{"compound": "α-cristobalite SiO2(101) with 4.9 single silanols per nm²", "system": "O atom (in C10H12HfLaO3; bonded to H and Hf; accepting an H bond from O) of the adsorbed product of the step Hf-O-H* + LaCp3 → Hf-O-La(C5H5)2* + CpH (earlier: HfCl4 binds at O-H and loses Cl as HCl, then H2O replaces the grafted group's Cl with OH, releasing HCl (three times)), coverage 0.61 per nm²", "method": "r2SCAN on r2SCAN+rVV10 geometries", "remark": "the product may have lower forms", "O Bader charge (ground state) [e]": -1.31, "Bader charge on O in the core-hole state, including the charge of the hole [e]": -0.93, "screening electrons gained by the adsorbate with the core hole (Bader count, which overstates charge transfer)": 0.15}
{"compound": "monoclinic HfO2(-111) hydroxylated to 2.3 bridged and 2.3 terminal OH groups/nm²", "system": "surface O atom (bonded to Hf, and to Mo of the adsorbate; 0.7 Å above the adsorbate-free surface's top heavy atom) beside the adsorbed product of the step O-MoF5* + H2O → O-MoF4(OH)* + HF (earlier: MoF6 binds at O-H and loses F as HF), coverage = 0.76/nm2", "method": "r2SCAN on r2SCAN+rVV10 geometries", "remark": "the product may have lower forms", "O Bader charge (ground state) [e]": -0.86}
{"compound": "a-Al2O3 with OH coverage of 7.2 nm⁻²", "system": "surface O atom (bonded to Al, and to Mo of the adsorbate; 2.1 Å below the adsorbate-free surface's top heavy atom) beside intact adsorbed MoF6, coverage = 0.90/nm2", "method": "r2SCAN on r2SCAN+rVV10 geometries", "remark": "one small patch, and a learned potential made the glass; the surface is metastable, as it has a lower form; includes a rearrangement of the slab; at best metastable, as a reacted form is lower; a bond of the surface opens", "O Bader charge (ground state) [e]": -1.18, "Bader charge on O in the core-hole state, including the charge of the hole [e]": -0.76}